Computed values

[rev-vdW-DF2//r²SCAN+rVV10] clean (111) facet of Cu, reaction Hf(MeCp)2Me(OMe) → Hf(MeCp)2(OMe)* + Me* (Hf(MeCp)2Me(OMe) = methoxo(methyl)bis(methylcyclopentadienyl)hafnium) at a full inhibitor layer of acetylacetone (enol) (bound by Hacac → C5H7O2* + ½ H2; 2.7 per nm²), less one molecule per cell,, 1.48 nm² supercell (remark: not checked against measurements; the inhibitors move aside, over an unknown barrier): reaction energy to the adsorbed products, relative to the separated reactants = -0.17 eV
[DD-r²SCAN] cubic BAs in F-43m, C on As's site, in its lowest form at each charge (remark: not checked against measurements): isotropic elastic dipole in charge state -1 with the Fermi level at the VBM (positive for lattice expansion) = -15.2 eV
[DFT (r2SCAN)] excess oxygen atom in a-Ti37Al27C36, mean across supercells (remark: not checked against measurements; the glass itself settled at a site, which makes this unsure; a site's energy may be too low, if the glass itself settled; a most stable site has a host atom moved to another place, and a lower one may have been missed; a learned potential made the glass): zero-point correction to the solution energy at the most stable site (from triplet O2 gas) = 0.04 eV, zero-point correction to the activation energy of diffusion = -0.02 eV
[transition-state theory with Eckart tunneling on PBE0-D3(BJ)//ωB97X-D3(BJ)] the gas-phase reaction MoF6 + Si(NH2)4 → Mo(NH2)F5 + SiF(NH2)3, second reactant: a molecular model of an amino group; surface modeled: silicon nitride (remark: not checked against measurements): log10 of the high-pressure-limit rate constant (cm³ molecule⁻¹ s⁻¹) at 100 °C = -18.7, log10 of the high-pressure-limit rate constant (cm³ molecule⁻¹ s⁻¹) at 200 °C = -18.0, log10 of the high-pressure-limit rate constant (cm³ molecule⁻¹ s⁻¹) at 300 °C = -17.6, log10 of the high-pressure-limit rate constant (cm³ molecule⁻¹ s⁻¹) at 400 °C = -17.2
[r²SCAN+rVV10] Mo_6 cluster on monolayer MoSe2, most stable 3D or vertical isomer: shortest intracluster Mo–Mo distance = 2.36 Å, closest contact with a surface Se atom = 2.44 Å, sum of the Bader charges of the cluster atoms = 1.24 e, net spin magnetisation of the cluster by Hirshfeld partitioning = 0.0 μ_B, E_adh (vs. isolated cluster at its as-adsorbed geometry, positive if bound) = 5.31 eV
[LAK + Landauer transport] Mg segregated at the fcc Ir Σ5 (210)[001] symmetric tilt GB, replacing Ir, 1.21 solute atoms per nm² (remark: the same calculation in r2SCAN missed its lab check on pure metals' clean boundaries; may not be converged): excess specific resistance relative to the clean boundary = 0.082 fΩ m², resistance–area product (RA) = 0.566 fΩ m², average electron reflection coefficient = 53.4 %, Landauer conductance per unit area = 0.9420 ×10¹⁵ S/m²
[PBE0-D3(BJ)//ωB97X-D3(BJ)] gas-phase dissociative ionization e⁻ + TMCTS → C3H13O4Si4 (SMILES C[SiH]1O[SiH]O[SiH](C)O[SiH](C)O1) + CH3⁺ + 2 e⁻, parent molecule: 2,4,6,8-tetramethylcyclotetrasiloxane (remark: not checked against measurements): 0 K thermochemical limit for the reaction = 13.90 eV
[rev-vdW-DF2//r²SCAN+rVV10] HfF4(100), ligand transfer F* + SOCl2 → Cl* + SOFCl, which hands Cl to a top Hf atom (originally bonded to 6 F), 1.52 nm² cell (remark: r2SCAN+rVV10 missed its lab check on barriers; a higher saddle may lie on the way; a lower path may exist): reaction barrier with respect to the adsorbed reactant = 1.06 eV, E_TS − E_separated reactants = 0.20 eV, barrier for the reverse step, starting from the adsorbed products = 0.24 eV, overall activation energy with desorption included, taken as the largest climb from any state to a later one = 1.13 eV
[r²SCAN with semicore states] a-InGaO (In:Ga = 1:2), Ga atom (bonded to 4 O at 1.82 to 1.92 Å) (the lower in coupling of 2 such), quenched structure 2, no defects (remark: such values missed their lab check; a learned potential made the glass): ⁷¹Ga quadrupole coupling constant (C_Q) = -13.3 MHz
[a collision-limit estimate on CCSD(T)//PBE0-D3(BJ)] gas-phase reaction La(NEtMe)3 → La(NEtMe)2 + NEtMe (remark: not checked against measurements): upper bound on log10(k∞/s⁻¹) at 200 °C = -16.4, upper bound on log10(k∞/s⁻¹) at 300 °C = -9.9, upper bound on log10(k∞/s⁻¹) at 400 °C = -5.4
[r²SCAN on r²SCAN+rVV10 geometries] hydroxylated alpha-phase Al2O3 (0001) with 15.3 × 10¹⁴ bridging OH groups per cm², Al atom (in AlCl; bonded to Cl, and to 3 O of the surface) of the adsorbed product of the step O-H* + O-AlMeCl* → (O)2AlCl* + CH4 (earlier: AlMe2Cl monomer binds at O-H and loses Me as CH4), adsorbed at a surface density of 0.73 × 10¹⁴ per cm² (remark: the product may have lower forms): ground-state Bader charge of Al = 2.46 e, Bader charge of Al with the core hole (hole charge included) = 2.88 e, adsorbate's uptake of Bader electrons in response to core ionisation (overstates the charge transfer) = 0.39
[DFT (r2SCAN)] cubic Ag in Fm-3m, No. 225, interstitial O atom, lowest-energy site, O coordinated by 6 Ag: QTAIM atomic charge q(O) = -1.03 e, O Bader volume = 9.7 Å³
[transition-state theory with Eckart tunneling on ωB97M-V//ωB97X-D3(BJ)] the gas-phase silylation MoO2F2 + Si2H6 → MoO2(SiH3)F + SiH3F (remark: not checked against measurements): log10 of the high-pressure-limit rate constant (cm³ molecule⁻¹ s⁻¹) at 100 °C = -32.7, log10 of the high-pressure-limit rate constant (cm³ molecule⁻¹ s⁻¹) at 200 °C = -28.8, log10 of the high-pressure-limit rate constant (cm³ molecule⁻¹ s⁻¹) at 300 °C = -26.3, log10 of the high-pressure-limit rate constant (cm³ molecule⁻¹ s⁻¹) at 400 °C = -24.5
[r²SCAN+rVV10] single Nb atom on freestanding 1H-WSe2 monolayer with one Se vacancy in the top Se layer, landing site when arriving from above, periodic 80-atom sheet: HOMO energy relative to the vacuum level on the atom's side = -4.31 eV, LUMO energy referenced to vacuum at the atom-bearing face = -3.59 eV
[ωB97M-V//ωB97X-D3(BJ)] the gas-phase dissociative ionization e⁻ + Rh(CO)2(NO) → Rh(CO)(NO)⁺ + CO + 2 e⁻ (remark: not checked against measurements; unsure, as CCSD(T) disagrees; the double hybrid and the other functionals disagree): 0 K thermochemical limit for the reaction = 9.16 eV
[RPBE//rev-vdW-DF2] monoclinic CuAl (001) surface in C2/m, No. 12, outer planes as cut: Al/Al/Al/Cu at depths of 0.0/0.2/0.4/1.7 Å, axes: 12.1 × 4.1 × 6.9 Å (remark: not checked against measurements): surface energy (at mid-range chemical potentials) = 1.3 J/m²